{"formula": "a-InGaZnO4 model prepared by cooling at 270 K/ps", "case": "O atom (bonded to 1 Ga and 2 Zn; 3.07 Å from the defect) at interstitial H (charge +1; as a hydroxyl; nearest metals Zn at 2.6 Å, Ga at 2.7 Å, In at 2.7 Å, Zn at 2.7 Å and Zn at 2.8 Å)", "xc": "LAK on r2SCAN geometries", "remark": "such values missed their lab check; a learned potential made the glass", "quadrupole coupling C_Q of ¹⁷O [MHz]": 4.85}
{"formula": "short-circuited Ru/wz-Al0.67Sc0.33N/Ru heterostructure with all layers (0001)-oriented", "case": "thickness: 8 cation planes, alloy ordering: zigzag chains of the minority cation, electrodes: hcp Ru strained to the film, model: abrupt, single-domain", "xc": "r2SCAN+rVV10", "remark": "not checked against measurements", "out-of-plane polarization in the film's middle as a share of the bulk's [%]": 102}